HSE06 run on HfO2 (Pca21), Sc on Hf's site next to interstitial H finished: binding energy (positive if they attract) (Sc_Hf(0) + H_i(+1) → Sc_Hf–H_i(+1)) = 0.27 eV, binding energy (positive if they attract) (Sc_Hf(-1) + H_i(+1) → Sc_Hf–H_i(0)) = 0.44 eV, binding energy (positive if they attract) (Sc_Hf(-1) + H_i(-1) → Sc_Hf–H_i(-2)) = -0.02 eV
HSE06 run on monoclinic zirconium(IV) oxide (P21/c, #14), C_O–Si_Zr finished: binding energy (positive if they attract) (C_O(+3) + Si_Zr(0) → C_O–Si_Zr(+3)) = 2.81 eV, binding energy (positive if they attract) (C_O(+2) + Si_Zr(0) → C_O–Si_Zr(+2)) = 3.03 eV, binding energy (positive if they attract) (C_O(-2) + Si_Zr(0) → C_O–Si_Zr(-2)) = 0.97 eV
r2SCAN run on HfZrO4 (Pc), La on Zr's site next to Y on Zr's site, an ordered alloy (remark: the host may rearrange around La_Zr–Y_Zr(+1); the host may rearrange around La_Zr(+1)) finished: binding energy (positive if they attract) (La_Zr(+1) + Y_Zr(0) → La_Zr–Y_Zr(+1)) = 0.32 eV
HSE06 run on α-quartz silicon(IV) oxide, C_Si–Li_i (remark: C_Si–Li_i can rearrange into a lower defect; the host may rearrange around Li_i(-1)) finished: binding energy (positive if they attract) (C_Si(0) + Li_i(-1) → C_Si–Li_i(-1)) = 2.10 eV